Q: What does HSE03+SOC give for CaTaN₂ (101̄0) [R3̄m, rhombohedral] (d_slab = 4.5 Å)?
A: The electron work function is 2.99 eV.

Task: estimate the hybrid DFT (HSE06) result for MgCdTe₂ (010) [Cm, monoclinic] (d_slab = 11.4 Å).
Answer: avg. NN distance rNN 2.772 Å, vertical distance between the film's topmost and bottommost nuclei 9.631 Å and shortest nearest-neighbor distance 2.726 Å

Task: estimate the MACE-MPA-0 (machine-learned potential) result for a P atom occupying a Se lattice site (P_Se) (site 1 of 3) in CdHgSeTe [P3m1, trigonal] (substituted fraction x = 1/9).
Answer: substitutional energy 1.07 eV

Task: estimate the PBE0 result for K₂TlInO₄ [P2/m, monoclinic].
Answer: calculated maximum bandgap in the neighbourhood of the Fermi energy 3.301 eV and calculated occupied-unoccupied gap 3.301 eV

Q: What does vdW-DF-cx give for Nb₂W₂S₇Se [P1, triclinic]?
A: The density of states N(E) averaged over approximately EF ± 0.4 eV is 0.491 states/eV per atom.

Q: What does TM give for NiAl₆ [R3̄, rhombohedral]?
A: The density of states N(E) averaged over approximately EF ± 0.4 eV is 0.393 states/eV per atom.

Q: What does DFT (PBEsol) give for the (100) surface of CaPd2SiP [I4mm] (4.1 Å film)?
A: The density of states N(E) averaged over approximately EF ± 0.2 eV is 0.461 states/eV per atom.

Q: What does DFT (PBEsol) give for Si substituting for Cu in Sr2CuO3 [Immm] (1 in 5)?
A: The substitutional energy is -2.80 eV.

Task: estimate the DFT (r2SCAN) result for La₆IrSn₂ (101̄0) [P6̄2m, hexagonal] (d_slab = 14.7 Å).
Answer: surface energy per unit area 0.79 J m⁻²

Q: What does vdW-DF2 give for Y₂Sc₃GaN₆ [C2/m, monoclinic] (remark: doubtful: it includes the strain energy of another functional's geometry)?
A: The enthalpy of formation is -1.49 eV per atom.

Task: estimate the DFT (r2SCAN) result for Ca2RhZn3 [R-3m].
Answer: lattice constant a 5.390 Å and c 13.33 Å

Task: estimate the DFT (PBEsol) result for LiSbS (010) [P2₁/m, monoclinic] (d_slab = 19.6 Å) (remark: doubtful: the cells may differ in a second way, such as a distortion that only some of them made, so their differences needn't come from the stated change).
Answer: surface energy per unit area 0.45 J m⁻²

Q: What does MACE-MPA-0 (machine-learned potential) give for LaTaGe [P4/nmm, tetragonal]?
A: The bulk elastic modulus is 82 GPa.

Q: What does DFT (r2SCAN) give for a neutral F vacancy (V_F) (site 2 of 3) in CsSnF₃ [Pnma, orthorhombic] (40-atom host supercell, chemical potentials taken from the elemental phases)?
A: The E_form is 5.14 eV.

Task: estimate the DFT (PBEsol) result for a neutral Se vacancy (V_Se) (site 3 of 3) in a sheet of In₃GaSe₃S (32-atom host supercell, chemical potentials taken from the elemental phases).
Answer: E_form 1.75 eV

Task: estimate the DFT (PBEsol) result for PuSF [P4/nmm, tetragonal] (remark: doubtful).
Answer: density of states N(E) averaged over approximately EF ± 0.4 eV 1.664 states/eV per atom and spin polarization ratio near the Fermi energy 100 %

Q: What does PET-MAD-S 1.6 (machine-learned potential) give for the (101) surface of Mg3Au2In [P4/mmm] (9.5 Å film)?
A: The surface energy per unit area is 0.98 J m⁻².

Task: estimate the DFT-LDA result for HfWN₂ [P6̄, hexagonal] (remark: doubtful: it includes the strain energy of another functional's geometry).
Answer: enthalpy of formation -1.63 eV per atom

Q: What does SOGGA11 give for neutral antisite Zn on the Rh sublattice (Zn_Rh) (6-fold site) in SrRh₂Zn₂ [I4/mmm, tetragonal] (30-atom simulation cell)?
A: The density of states N(E) averaged over approximately EF ± 0.4 eV is 0.572 states/eV per atom.

Task: estimate the rMS-RPBEl result for Au4AlP10 [R3m].
Answer: density of states N(E) averaged over approximately EF ± 0.4 eV 0.207 states/eV per atom

Q: What does WC give for KLiO (001) [Cmce, orthorhombic] (d_slab = 6.4 Å) (remark: doubtful: it includes the strain energy of another functional's geometry)?
A: The surface energy per unit area is 0.85 J m⁻².

Q: What does DFT (r2SCAN) give for NiBi₂O₆ (001) [P4₂/mnm, tetragonal] (d_slab = 4.9 Å)?
A: The surface energy per unit area is 1.49 J m⁻².

Q: What does DFT-LDA give for B2 PdCu [Pm3̄m, cubic]?
A: The density of states N(E) averaged over approximately EF ± 0.4 eV is 1.189 states/eV per atom.

Task: estimate the HISS result for the (110) surface of Sc4Zr [I4/m] (10.1 Å film).
Answer: density of states N(E) averaged over approximately EF ± 0.2 eV 0.907 states/eV per atom

Q: What does DFT (r2SCAN) give for a B dopant on a Zn site in stannite-type Cu₂ZnGeS₄ (1 of 4 replaced)?
A: The lattice constant a is 5.245 Å, the c is 10.51 Å, the mean dopant-site bond length (CN = 4) is 1.966 Å and the ΔV/V (per-atom volumes) is -2.390 %.

Task: estimate the HISS+SOC result for the (110) surface of Cs2RbAsF6 [Fm-3m] (13.3 Å film).
Answer: calculated minimum vertical band gap 5.768 eV

Q: What does LAK give for KGeH₃ [P2₁/m, monoclinic]?
A: The enthalpy of formation is -0.21 eV per atom.

Task: estimate the hybrid DFT (HSE06) result for the (001) surface of Sr4CaO5 [I4/m] (7.6 Å film).
Answer: avg. NN distance rNN 2.470 Å, vertical distance between the film's topmost and bottommost nuclei 5.070 Å and shortest nearest-neighbor distance 2.399 Å

Q: What does DFT (PBEsol) give for V4Fe5Al [P4/mmm]?
A: The density of states N(E) averaged over approximately EF ± 0.2 eV is 1.011 states/eV per atom, the spin polarization ratio near the Fermi energy is 60.28 % and the largest local spin magnetic moment μ_spin is 0.990 Bohr magnetons.

Q: What does DFT (r2SCAN) give for a Ti atom occupying a Pd lattice site (Ti_Pd) (site 2 of 2) in TiAl3-type Pd₃In (substituted fraction x = 1/24)?
A: The lattice constant a is 4.071 Å, the c is 7.753 Å, the mean dopant-site bond length (CN = 12) is 2.801 Å and the ΔV/V (per-atom volumes) is 0.508 %.

Task: estimate the r2SCAN+rVV10 result for the (001) surface of VMo2 [C2/m] (4.4 Å film).
Answer: electron work function 4.62 eV

Q: What does mBEEF give for Nb₂Pd (100) [Fmmm, orthorhombic] (d_slab = 9.0 Å)?
A: The density of states N(E) averaged over approximately EF ± 0.2 eV is 1.099 states/eV per atom.